Calculated properties

1. B₂AsP in P-4m2, #115: RPA@r2SCAN excess enthalpy over a mechanical mixture of F-43m BP and F-43m BAs 19.44 meV/atom
2. B₄As₃P in P-43m, #215: r2SCANh (remark: doubtful: it includes the strain energy of another functional's geometry) excess enthalpy over a mechanical mixture of F-43m BP and F-43m BAs 11.21 meV/atom